First-principles data

B4As3P (P-43m) was studied in DFT (LDA), where its bulk modulus B equals 155 GPa.
Within MACE-MPA-0 (machine-learned potential), La2Rh4FeAs3 (P-4m2) is found to have a bulk modulus B of 130 GPa.
CdHgZn2S4 (Ama2) was studied in PET-OMAD-S (machine-learned potential), where its bulk modulus B equals 67 GPa.
Within DFT-PBEsol, MgSc2CSn (P4/mmm) is found to have a bulk modulus B of 98 GPa.
Ir2Pt2Ni3Al7 (P4/mmm) was studied in MACE-MPA-0 (machine-learned potential), where its bulk modulus B equals 203 GPa.
Within vdW-DF2, Sr2InBi5 (I4/mmm) is found to have a bulk modulus B of 31 GPa.
RuN3O3Cl (P6_3mc) was studied in rVV10, where its bulk modulus B equals 14 GPa.
InGaF6 (R-3) was studied in DFT (r2SCAN), where its bulk modulus B equals 34 GPa.